formula; space group; system; functional; remark; result
NbReSi(10-10) slab; P-62m; film thickness 17.8 Å; GGA-PBEsol; -; density of states within about 0.2 eV of the Fermi level 0.560 states/eV per atom
hafnium monocarbide (HfC); -; (110)-oriented slab, ~14 Å thick, outermost Hf replaced by Ta; r²SCAN; -; density of states within about 0.2 eV of the Fermi level 0.291 states/eV per atom
Si2CGe; R3m; (11-20) surface, 10.1 Å film; GGA-PBEsol; -; density of states within about 0.2 eV of the Fermi level 0.304 states/eV per atom
Ca2N; R-3m; -; GGA-PBE; -; "density of states within about 0.2 eV of the Fermi level 0.304 states/eV per atom; mean Fermi velocity 4.579 10⁵ m/s"
chromium metal (Cr); Im-3m; (110) facet, film thickness 22.1 Å; RPBE; doubtful; density of states within about 0.2 eV of the Fermi level 0.809 states/eV per atom
CuSnO2; P4mm; two-dimensional structure, 3L; PBE+D3; doubtful; density of states within about 0.2 eV of the Fermi level 0.372 states/eV per atom
HfTiSi4; Amm2; (010) surface, 3.6 Å film; vdW-DF-C09; -; density of states within about 0.2 eV of the Fermi level 1.114 states/eV per atom
CaPd2Ge2(100) slab; I4/mmm; film thickness 4.3 Å; r²SCAN; -; density of states within about 0.2 eV of the Fermi level 0.684 states/eV per atom
CoAl6; Immm; -; GGA-PBEsol; -; density of states within about 0.2 eV of the Fermi level 0.336 states/eV per atom
CoCuAl; -; (100)-oriented slab, ~7 Å thick, outermost Al replaced by Sn; GGA-PBE; doubtful; "density of states within about 0.2 eV of the Fermi level 0.875 states/eV per atom; spin polarisation near the Fermi level -17.44 %; largest spin moment on one atom 1.309 μB"
PtAuIn4; R-3m; -; GGA-PBE; -; "density of states within about 0.2 eV of the Fermi level 0.381 states/eV per atom; shear modulus (Hill average) 23.86 GPa; Young's modulus (Hill average) 64.16 GPa; elastic constant C11 102.2 GPa; elastic constant C12 52.94 GPa; elastic constant C13 51.84 GPa"
MnCo; P-6m2; -; GGA-PBEsol; -; "density of states within about 0.2 eV of the Fermi level 1.305 states/eV per atom; mean Fermi velocity 3.153 10⁵ m/s"
hexagonal close-packed palladium(10-10) slab; -; film thickness 4.7 Å; GGA-PBEsol; -; density of states within about 0.2 eV of the Fermi level 1.753 states/eV per atom
L12 hafnium trialuminide(111) slab; Pm-3m; film thickness 16.4 Å; r²SCAN; -; density of states within about 0.2 eV of the Fermi level 0.354 states/eV per atom
NiCuAl3; P3m1; (11-20) surface, 8.1 Å film; GGA-PBE; -; density of states within about 0.2 eV of the Fermi level 0.328 states/eV per atom
fcc rhodium metal(311) slab; -; film thickness 11.4 Å; r2SCAN+rVV10; -; density of states within about 0.2 eV of the Fermi level 1.477 states/eV per atom
HfSeTe; P3m1; sheet, 3 layers; GGA-PBE; -; density of states within about 0.2 eV of the Fermi level 0.217 states/eV per atom
PaPt3; P63/mmc; -; DFT-LDA; -; density of states within about 0.2 eV of the Fermi level 0.456 states/eV per atom
La2Pd4CdPb; P-3m1; (10-10) surface, 4.0 Å film; GGA-PBEsol; -; density of states within about 0.2 eV of the Fermi level 0.753 states/eV per atom
TiNb(110) slab; I4_1/amd; film thickness 9.1 Å; GGA-PBEsol; -; density of states within about 0.2 eV of the Fermi level 1.567 states/eV per atom
TaNb2N3; Amm2; -; rev-vdW-DF2; doubtful; density of states within about 0.2 eV of the Fermi level 0.077 states/eV per atom
CoS2; Pa-3; (001) surface, 10.8 Å film; GGA-PBE; -; "density of states within about 0.2 eV of the Fermi level 0.556 states/eV per atom; largest spin moment on one atom 0.000 μB"
vanadium dioxide(R); -; (100) facet, film thickness 6.9 Å; DFT-LDA; doubtful; density of states within about 0.2 eV of the Fermi level 0.865 states/eV per atom
titanium digermanide (TiGe2); -; (010)-oriented slab, ca. 11 Å thick; GGA-PBE; -; density of states within about 0.2 eV of the Fermi level 0.533 states/eV per atom
GaAl5(100) slab; C2/m; film thickness 12.0 Å; GGA-PBEsol; -; density of states within about 0.2 eV of the Fermi level 0.400 states/eV per atom
NiAg3(111) slab; Pm-3m; film thickness 9.0 Å; GGA-PBE; doubtful; density of states within about 0.2 eV of the Fermi level 0.541 states/eV per atom
B2 iron rhodium(110) slab; -; film thickness 12.6 Å; GGA-PBE; -; "density of states within about 0.2 eV of the Fermi level 0.924 states/eV per atom; spin polarisation near the Fermi level -66.15 %; largest spin moment on one atom 3.194 μB"
TiSi2; -; (100) film, about 7 Å thick, with Zr for the outermost Ti; WC; -; density of states within about 0.2 eV of the Fermi level 0.653 states/eV per atom
InPb(010) slab; C2/m; film thickness 10.3 Å; GGA-PBEsol; -; density of states within about 0.2 eV of the Fermi level 0.515 states/eV per atom
rock salt zirconium monocarbide(001) slab; -; film thickness 18.7 Å; GGA-PBE; -; density of states within about 0.2 eV of the Fermi level 0.118 states/eV per atom
zirconium diboride (ZrB2); -; (11-20)-oriented slab, ~9 Å thick, outermost Zr replaced by Ti; DFT-LDA; -; density of states within about 0.2 eV of the Fermi level 0.489 states/eV per atom
WTiO4(100) slab; I-4m2; film thickness 7.8 Å; r²SCAN; doubtful; density of states within about 0.2 eV of the Fermi level 0.118 states/eV per atom